{"compound": "B diffusion along the Σ5(310)[001] symmetric tilt GB in bcc W", "method": "RPBE", "remark": "the same calculation in r2SCAN missed its lab check", "interstitial B migration energy along [001] [eV]": 2.67, "interstitial B migration energy along [1-30] [eV]": 2.67}